Formula; Symmetry; Case; Theory; Remark; Result
the reaction CH3* → CH2* + H* on Co/Si-terminated CoSi(100); -; -; rev-vdW-DF2; this method missed its lab check; activation energy from the adsorbed reactant 0.50 eV
Aurivillius-phase SrBi2Ta2O9; #36; antimony substitutional on strontium (Sb_Sr); r2SCAN with HSE06 band edges; -; "zero-phonon energy for electron capture at a centre of charge +3 1.90 eV; relaxation energy E_rel (electron capture, initial charge +3) 1.71 eV; average phonon energy ⟨ħω⟩ for electron trapping at a defect of charge +3 50 meV; Huang–Rhys factor (lower bound) for electron capture in the +3 charge state 34.0; configuration-coordinate crossing-point barrier for electron capture by the +3 charge state 0.01 eV"
monoclinic ZrO2; -; tungsten substitutional on zirconium (W_Zr), total magnetization (μB): 2 for q = 0, 3 for q = -1; DD-r2SCAN; -; "(0/−1) acceptor level above the valence band 5.15 eV; (0/−1) acceptor level below the conduction band 0.86 eV"
CH3NC* on Ir(111); -; -; rev-vdW-DF2; this method missed its lab check; formation energy relative to CH4(g), NH3(g) and H2(g) 2.07 eV
bare Si0.5Ge0.5(100), with buckled dimers (p(2×2)) versus amorphous SiO2 with 4.1 OH per nm²; -; initial uptake of SiHCl3 with no inhibitor, precursor at 10 Pa; transition-state theory on HSE06-D3(BJ)//r2SCAN+rVV10 (no better than guessing on published processes); "r2SCAN+rVV10 missed its lab check on sticking probabilities; first steps on ideal surfaces, not a film's selectivity; one patch of a glass that a learned potential made; the slab has a lower form; this approach missed its lab check on selectivity"; "log10 of the uptake rate on bare SiGe over that on SiO2 (400 °C) 4.6; log10 of the uptake rate on bare SiGe over that on SiO2 (500 °C) 4.2; log10 of the uptake rate on bare SiGe over that on SiO2 (600 °C) 3.4"
anti-aligned PtS2 bilayer in the AbC AcB registry; -; at 4 GPa vertical pressure, sites listed from the bottom up, capitals for anions; HSE06 on r2SCAN+rVV10 geometries; not checked against measurements; "valence band maximum with respect to the top-side vacuum level, at 0.23 of the Γ→K distance -6.105 eV; contribution of layer 1 from the bottom to the valence band maximum 54 %; contribution of layer 2 from the bottom to the valence band maximum 46 %; conduction band edge position E_c relative to the upper vacuum level, at 0.50 of the way from the zone center to M -4.452 eV; layer-projected weight of the conduction band minimum (CBM) on layer 1 from the bottom 40 %; layer-projected weight of the conduction band minimum (CBM) on layer 2 from the bottom 60 %"
the gas-phase dissociative electron attachment e⁻ + AlCl2(NH3) → AlCl2⁻ + NH3; -; -; B2GP-PLYP-D3(BJ)//ωB97X-D3(BJ); not checked against measurements; thermochemical threshold at 0 K -1.10 eV
amorphous In-Ga mixed oxide with a molar In-to-Ga ratio of 1:5; -; "15 O atoms (those within 4 Å of the defect) at an O vacancy holding one H (charge +1; as H on metal; the missing O was bonded to 1 In and 3 Ga; nearest metals Ga at 2.0 Å, In at 2.3 Å, Ga at 2.4 Å, Ga at 2.9 Å and In at 3.6 Å)"; r²SCAN; "not checked against measurements; a learned potential made the glass; without the cell's charged background, about 0.2 eV higher per unit of positive charge"; mean O 1s ΔBE (initial state, same atoms, defective minus defect-free) 0.03 eV